r2SCAN meta-GGA gives Au6Pd5Sc [Immm] a DOS(E_F) (with SOC) of 0.43 per eV per atom.
r2SCAN meta-GGA predicts that Au6Pd5 [Cmmm] has a DOS(E_F) (with SOC) of 0.57 per eV per atom.